First-principles data

When Co on Y's site in cubic Y2O3 (Ia-3) (charge +2, spin 3, on the Y site with 6 O at a mean 2.28 Å, about C1 symmetry, nucleus: Y with 6 O at 2.20 to 2.45 Å, 3.81 Å from the atom with the most spin) is calculated with HSE06 (remark: hardly checked against measurements for such a metal; a lower, rearranged state exists; the isotropic part lacks core polarization), the ⁸⁹Y hyperfine A-tensor eigenvalue of smallest magnitude is 0.75 MHz, the yttrium-89 principal hyperfine coupling of intermediate magnitude is 1.30 MHz and the largest-magnitude principal component of A(⁸⁹Y) is 1.34 MHz.